DFT results

Within LDA, AlCCoFe2 in P4/mmm (remark: doubtful) is found to have a minimum optical phonon frequency ω_min at the Γ point (imaginary modes negative) of 186.2 cm⁻¹.

Au4NbZn3 in P4/mmm was studied in PET-MAD-S 1.6 (machine-learned potential), where its minimum optical phonon frequency ω_min at the Γ point (imaginary modes negative) equals 40.69 cm⁻¹.

HfLi2S2Se in C2/m was studied in PET-OMAD-S (machine-learned potential), where its minimum optical phonon frequency ω_min at the Γ point (imaginary modes negative) equals 45.28 cm⁻¹.

AsC2Cr4Ge in P-6m2 was studied in MACE-MPA-0 (machine-learned potential), where its minimum optical phonon frequency ω_min at the Γ point (imaginary modes negative) equals 56.25 cm⁻¹.

Within PBEsol, Cu2LuMg in Fm-3m is found to have a minimum optical phonon frequency ω_min at the Γ point (imaginary modes negative) of 94.94 cm⁻¹.

AgF2H in R-3m was studied in PBEsol, where its minimum optical phonon frequency ω_min at the Γ point (imaginary modes negative) equals 108.1 cm⁻¹, its orientationally averaged electronic relative permittivity εr,∞ equals 2.477 and its directionally averaged long-wavelength refractive index equals 1.574.

Within PBEsol, Ag3Ga2 in C2/m is found to have a minimum optical phonon frequency ω_min at the Γ point (imaginary modes negative) of -57.40 cm⁻¹.

Within SevenNet-0 (machine-learned potential), GaNiRu2Y4 in R-3m is found to have a minimum optical phonon frequency ω_min at the Γ point (imaginary modes negative) of 41.36 cm⁻¹.

As3GeInZn in Cm was studied in MACE-MPA-0 (machine-learned potential), where its minimum optical phonon frequency ω_min at the Γ point (imaginary modes negative) equals 59.45 cm⁻¹.

Within rVV10, ZrPtSSe3 in Pm is found to have a minimum optical phonon frequency ω_min at the Γ point (imaginary modes negative) of 75.22 cm⁻¹.

Fe3N4Ni in P-43m was studied in PET-OMat-S (machine-learned potential), where its minimum optical phonon frequency ω_min at the Γ point (imaginary modes negative) equals 108.5 cm⁻¹.

CoMn2VO6 in R3 was studied in SevenNet-0 (machine-learned potential), where its minimum optical phonon frequency ω_min at the Γ point (imaginary modes negative) equals 102.1 cm⁻¹.

Within PET-OMat-S (machine-learned potential), MnFe6Ga6 in Immm is found to have a minimum optical phonon frequency ω_min at the Γ point (imaginary modes negative) of 43.00 cm⁻¹.

Ag2RbSe2Tl in P-3m1 was studied in GAM, where its minimum optical phonon frequency ω_min at the Γ point (imaginary modes negative) equals 22.56 cm⁻¹.

IrMn2 in C2/m was studied in PET-OMat-S (machine-learned potential), where its minimum optical phonon frequency ω_min at the Γ point (imaginary modes negative) equals 106.1 cm⁻¹.

Cr5Al in C2/m was studied in PBEsol, where its minimum optical phonon frequency ω_min at the Γ point (imaginary modes negative) equals 194.7 cm⁻¹.

Within PBEsol, CoNi3Al4 in P4/mmm is found to have a minimum optical phonon frequency ω_min at the Γ point (imaginary modes negative) of 143.9 cm⁻¹.

Within SevenNet-l3i5 (machine-learned potential), Au2InTi in P4/mmm (remark: doubtful: it relaxed to a cell whose proportions differ from the given one's by over 8%) is found to have a minimum optical phonon frequency ω_min at the Γ point (imaginary modes negative) of 44.77 cm⁻¹.

MnB2 in P6/mmm was studied in r2SCAN (remark: not the ground state; doubtful), where its minimum optical phonon frequency ω_min at the Γ point (imaginary modes negative) equals 338.2 cm⁻¹.

Within PET-OMat-S (machine-learned potential), FeIn2S4 in I-4 is found to have a minimum optical phonon frequency ω_min at the Γ point (imaginary modes negative) of 79.96 cm⁻¹.

Within SevenNet-0 (machine-learned potential), CoPtRhTa in Pmmm is found to have a minimum optical phonon frequency ω_min at the Γ point (imaginary modes negative) of 76.65 cm⁻¹.

Within PBEsol, ordered Ba0.25Ca0.75MgBiH in I4mm is found to have a minimum optical phonon frequency ω_min at the Γ point (imaginary modes negative) of 47.60 cm⁻¹.

NbAu in P4/mmm was studied in HSE06, where its minimum optical phonon frequency ω_min at the Γ point (imaginary modes negative) equals 133.7 cm⁻¹.

InPPd2Zr2 in I-42d was studied in PET-OMAD-S (machine-learned potential), where its minimum optical phonon frequency ω_min at the Γ point (imaginary modes negative) equals 77.65 cm⁻¹.

CdZn3SeTe3 in Amm2 was studied in PBEsol, where its minimum optical phonon frequency ω_min at the Γ point (imaginary modes negative) equals 26.29 cm⁻¹.

half-Heusler CuMgSb (+3% isotropic strain within the (001) plane) was studied in PET-OMat-S (machine-learned potential), where its minimum optical phonon frequency ω_min at the Γ point (imaginary modes negative) equals 136.1 cm⁻¹.

MnPt4Cu3 in Pmmm was studied in PBEsol, where its minimum optical phonon frequency ω_min at the Γ point (imaginary modes negative) equals 88.80 cm⁻¹.

Fe2O4Sr in Imma was studied in SevenNet-l3i5 (machine-learned potential), where its minimum optical phonon frequency ω_min at the Γ point (imaginary modes negative) equals -66.42 cm⁻¹.

Ga2Mn2Y in P4/nmm was studied in SevenNet-0 (machine-learned potential), where its minimum optical phonon frequency ω_min at the Γ point (imaginary modes negative) equals 47.02 cm⁻¹.

rock-salt NY (+1.6% isotropic strain within the (110) plane) was studied in HSE06, where its minimum optical phonon frequency ω_min at the Γ point (imaginary modes negative) equals 161.0 cm⁻¹.

Co2Pt2Cu in Imm2 was studied in EAM (force field), where its minimum optical phonon frequency ω_min at the Γ point (imaginary modes negative) equals 71.94 cm⁻¹.

Within PET-OMat-S (machine-learned potential), Ba2CoSe6Sr in Fm-3m is found to have a minimum optical phonon frequency ω_min at the Γ point (imaginary modes negative) of -40.34 cm⁻¹.